DFT results

La3MoN5 (I4/mcm) / r2SCAN+rVV10 / net magnetization: 0.0 μB/atom
potassium tetrahydroborate (KBH4) (P4_2/nmc) / HSE06 / calculated smallest direct band-gap energy Eg,dir: 7.41 eV
RbNa2BO3 (Pmmn) / HSE06 / calculated smallest direct band-gap energy Eg,dir: 4.62 eV
Sr2ZrGeO6 (Fm-3m) / r2SCAN / ΔEf: -3.1 eV atom⁻¹
actinium oxybromide (AcOBr) (P4/nmm) / vdW-DF3-opt2 / calculated bandgap energy: 4.0 eV
calcium peroxide (CaO2) (Pnma), start: HSE06 / G0W0@HSE06 / lowest direct QP gap from one-shot GW starting from HSE06: 6.77 eV / minimum direct gap minus fundamental gap (G0W0 on HSE06): 0.35 eV
ordered Mg0.5Zn0.5O (Pna2_1) / PBE / cell volume per atom: 12 A^3/atom
KAgBr3 (Pnma) / r2SCAN / cell volume per atom: 31 A^3/atom
BaYbCdSb2 (Cmc21) / r2SCAN / mass density: 6.73 g cm⁻³ / formation energy ΔEcp relative to the most competing phases: -27 meV per atom / cohesive energy: 3.09 eV atom⁻¹ / total DOS at the Fermi energy: 0.24 per eV per atom
Na2SnTeO6 (P2_1/c) / r2SCAN / mass density: 5.65 g cm⁻³ / formation energy ΔEcp relative to the most competing phases: 43 meV per atom / cohesive energy: 4.11 eV atom⁻¹
Ba2AgSb (Fm-3m) / r2SCAN / mass density: 5.80 g cm⁻³ / formation energy ΔEcp relative to the most competing phases: 56 meV per atom / cohesive energy: 3.24 eV atom⁻¹
AlMoF6 (R-3) / r2SCAN / G: 36 GPa / E-modulus: 78 GPa
ordered Ba0.5Ca0.5Mn2As2 (P4/mmm) / r2SCAN / site magnetic moment (max.): 3.87 μ_B / μ_0M_s: 0.00 T / energetic preference for ferromagnetism over the lowest-lying alternative ordering: -418 meV per magnetic atom
defect chalcopyrite CdAl2Te4 (I-4) / PBEsol / mass density: 5.07 g cm⁻³; vs lab value: density 5.1 g/cm³ (defect chalcopyrite (uncertain))
CaSe (F-43m) / r2SCAN / mass density: 2.80 g cm⁻³ / cohesive energy: 4.32 eV atom⁻¹; vs lab value: CaSe (Fm-3m): density 3.8 g/cm³, cohesive energy 776 kJ/mol (heats of formation)
anticotunnite lithium sulphide / HSE06 / net magnetization: 0.0 μB/atom